{"formula": "B1 In2 N4 Sc1", "sg": "R3m", "xc": "HSE06", "density [g/cm³]": 5.506, "mean distance to the nearest neighbour [Å]": 1.908, "lattice constant a [Å]": 3.320, "lattice constant c [Å]": 32.37, "mean distance from the Sc site to its 4 nearest neighbours [Å]": 2.063}
{"formula": "Cs2Na2ZrSe4", "sg": "C222", "xc": "HSE06", "density [g/cm³]": 3.429, "mean distance to the nearest neighbour [Å]": 2.900, "lattice constant a [Å]": 6.909, "lattice constant b [Å]": 14.65, "lattice constant c [Å]": 6.881, "mean distance from the Na site to its 4 nearest neighbours [Å]": 2.889}
{"formula": "Mg7SnO8", "sg": "R-3m", "xc": "r2SCAN", "density [g/cm³]": 4.342, "mean distance to the nearest neighbour [Å]": 2.130, "lattice constant a [Å]": 3.009, "lattice constant c [Å]": 60.99, "mean distance from the Sn site to its 6 nearest neighbours [Å]": 2.491}
{"formula": "Ga1 O3 Sb1", "sg": "R3m", "xc": "HSE06", "density [g/cm³]": 6.256, "mean distance to the nearest neighbour [Å]": 1.919, "lattice constant a [Å]": 5.567, "lattice constant c [Å]": 7.104, "mean distance from the Ga site to its 6 nearest neighbours [Å]": 2.032}
{"formula": "Co1 Fe2 Ni4 Pd1", "sg": "P4/mmm", "xc": "PBEsol", "density [g/cm³]": 9.486, "mean distance to the nearest neighbour [Å]": 2.475, "lattice constant a [Å]": 3.545, "lattice constant c [Å]": 7.129, "mean distance from the Co site to its 12 nearest neighbours [Å]": 2.479}
{"formula": "Pt2 Se3 Te3 Ti1", "sg": "P3m1", "xc": "r²SCAN+D3(BJ)", "density [g/cm³]": 8.264, "mean distance to the nearest neighbour [Å]": 2.623, "lattice constant a [Å]": 3.802, "lattice constant c [Å]": 16.98, "mean distance from the Ti site to its 6 nearest neighbours [Å]": 2.764}
{"formula": "S3 Se3 Sn2 Zr1", "sg": "R3", "xc": "r²SCAN+D3(BJ)", "density [g/cm³]": 4.903, "mean distance to the nearest neighbour [Å]": 2.588, "lattice constant a [Å]": 6.508, "lattice constant c [Å]": 18.33, "mean distance from the Zr site to its 6 nearest neighbours [Å]": 2.664}
{"formula": "Mo1 Se8 Ti1 W2", "sg": "P3m1", "xc": "r²SCAN+rVV10", "density [g/cm³]": 7.499, "mean distance to the nearest neighbour [Å]": 2.539, "lattice constant a [Å]": 3.347, "lattice constant c [Å]": 26.10, "mean distance from the Se site to its 3 nearest neighbours [Å]": 2.539}
{"formula": "CaLa2PbO6", "sg": "R-3", "xc": "HSE06", "density [g/cm³]": 6.660, "mean distance to the nearest neighbour [Å]": 2.218, "lattice constant a [Å]": 6.042, "lattice constant c [Å]": 14.69, "mean distance from the Pb site to its 6 nearest neighbours [Å]": 2.165}
{"formula": "Mn5HgS4Se2", "sg": "P3m1", "xc": "HSE06", "density [g/cm³]": 4.297, "mean distance to the nearest neighbour [Å]": 2.481, "lattice constant a [Å]": 4.130, "lattice constant c [Å]": 19.92, "mean distance from the Mn site to its 4 nearest neighbours [Å]": 2.505}
{"formula": "Au1 Ir5", "sg": "Cmmm", "xc": "r2SCAN", "density [g/cm³]": 21.64, "mean distance to the nearest neighbour [Å]": 2.687, "lattice constant a [Å]": 3.886, "lattice constant b [Å]": 11.78, "lattice constant c [Å]": 3.880, "mean distance from the Au site to its 12 nearest neighbours [Å]": 2.788}
{"formula": "Al1 Ga6 Zn1", "sg": "P4/mmm", "case": "at p = 10 GPa", "xc": "r2SCAN", "density [g/cm³]": 7.012, "mean distance to the nearest neighbour [Å]": 2.766, "mean distance from the Zn site to its 12 nearest neighbours [Å]": 2.766}
{"formula": "Ge2 H8 N1 O2 P1", "sg": "P21/c", "xc": "HSE06+D3", "density [g/cm³]": 2.211, "mean distance to the nearest neighbour [Å]": 1.381, "lattice constant a [Å]": 6.421, "lattice constant b [Å]": 6.836, "lattice constant c [Å]": 15.81, "β of the conventional cell [°]": 94.50}
{"formula": "InGa3SbAs3", "sg": "P3m1", "xc": "r2SCAN", "density [g/cm³]": 5.410, "mean distance to the nearest neighbour [Å]": 2.498, "lattice constant a [Å]": 4.158, "lattice constant c [Å]": 13.74, "mean distance from the Sb site to its 4 nearest neighbours [Å]": 2.651}
{"formula": "Cu1 F1 Pb1 Se1", "sg": "P4/nmm", "xc": "HSE06", "density [g/cm³]": 8.227, "mean distance to the nearest neighbour [Å]": 2.536, "lattice constant a [Å]": 4.048, "lattice constant c [Å]": 9.085, "mean distance from the Pb site to its 4 nearest neighbours [Å]": 2.538}
{"formula": "Mo2 Ni7", "sg": "C2/m", "xc": "r2SCAN", "density [g/cm³]": 9.697, "mean distance to the nearest neighbour [Å]": 2.333, "lattice constant a [Å]": 4.440, "lattice constant b [Å]": 8.015, "lattice constant c [Å]": 6.210, "β of the conventional cell [°]": 110.9}
{"formula": "Cr1 Rb3 Te4", "sg": "I-43m", "case": "under biaxial strain of -1.5% in the (001) plane", "xc": "r2SCAN", "density [g/cm³]": 4.147, "mean distance to the nearest neighbour [Å]": 2.909, "shortest distance from Cr to its first shell of neighbours [Å]": 2.526, "longest distance from Cr to its first shell of neighbours [Å]": 2.526, "strain normal to the (001) plane [%]": 0.937}
{"formula": "PtSi2O4", "sg": "P21/c", "xc": "r²SCAN+rVV10", "density [g/cm³]": 7.126, "mean distance to the nearest neighbour [Å]": 1.797, "lattice constant a [Å]": 4.672, "lattice constant b [Å]": 5.682, "lattice constant c [Å]": 6.216, "β of the conventional cell [°]": 117.1}
{"formula": "Ag1 Au1 Ni6 Zn4", "sg": "I4/mmm", "xc": "r2SCAN", "density [g/cm³]": 10.34, "mean distance to the nearest neighbour [Å]": 2.482, "lattice constant a [Å]": 3.970, "lattice constant c [Å]": 18.73, "mean distance from the Ni site to its first shell of neighbours [Å]": 2.648}
{"formula": "Lu2S2Te", "sg": "Immm", "xc": "HSE06", "density [g/cm³]": 6.302, "mean distance to the nearest neighbour [Å]": 2.742, "lattice constant a [Å]": 4.099, "lattice constant b [Å]": 5.266, "lattice constant c [Å]": 13.22, "mean distance from the Lu site to its 6 nearest neighbours [Å]": 2.789}
{"formula": "MgLaNi2Sb2", "sg": "P-3m1", "xc": "r2SCAN", "density [g/cm³]": 7.176, "mean distance to the nearest neighbour [Å]": 2.715, "lattice constant a [Å]": 4.367, "lattice constant c [Å]": 7.344, "mean distance from the Sb site to its 10 nearest neighbours [Å]": 2.919}
{"formula": "Co8 Ta1 Y3", "sg": "R3m", "xc": "PBEsol", "density [g/cm³]": 9.137, "mean distance to the nearest neighbour [Å]": 2.553, "lattice constant a [Å]": 4.909, "lattice constant c [Å]": 24.01, "mean distance from the Ta site to its 16 nearest neighbours [Å]": 2.876}
{"formula": "Ce2 La1 O1 Sn1", "sg": "P4/mmm", "xc": "PBEsol", "density [g/cm³]": 7.967, "mean distance to the nearest neighbour [Å]": 2.623, "lattice constant a [Å]": 4.811, "lattice constant c [Å]": 4.986, "mean distance from the Ce site to its 2 nearest neighbours [Å]": 2.406}
{"formula": "Ag1 In1 Se1 Te1", "sg": "P1", "case": "P1 ordered phase, 58% dissimilar pairs", "xc": "HSE06", "density [g/cm³]": 5.726, "mean distance to the nearest neighbour [Å]": 2.677, "lattice constant a [Å]": 7.598, "lattice constant b [Å]": 7.667, "lattice constant c [Å]": 8.984}